1. monoclinic zirconia (space group P2₁/c), yttrium-on-zirconium substitution neighboring a chlorine-on-oxygen substitution, q = -1, S = 1/2, 3-fold coordinated O site with a mean Zr–O distance of 2.09 Å, approximate C1 symmetry: r2SCAN on HSE06 geometries net unpaired spin on all chlorine atoms combined 0.01 electrons, net unpaired spin on all oxygen atoms combined 0.28 electrons, net unpaired spin on all yttrium atoms combined 0.00 electrons, net unpaired spin on all zirconium atoms combined 0.70 electrons